First-principles data

Rb2IrAs2 [Cmcm, orthorhombic], spin-unpolarized / r2SCAN / D_calc: 5.73 g/cm^3 / atomization energy per atom: 3.27 eV/atom / N(EF): 0.775 per eV per atom
RbNaMg2F6 [Pmm2] / r2SCAN / D_calc: 3.57 g/cm^3 / energy above the lowest-energy combination of other phases: 28 meV per atom / atomization energy per atom: 4.55 eV/atom
SrCaN [R3m, rhombohedral] / optB86b-vdW / D_calc: 3.03 g/cm^3 / energy above the lowest-energy combination of other phases: 18 meV per atom / N(EF): 0.32 per eV per atom
Tl2Si4O9 [P6_3/m, hexagonal] / r2SCAN / D_calc: 5.89 g/cm^3 / atomization energy per atom: 5.76 eV/atom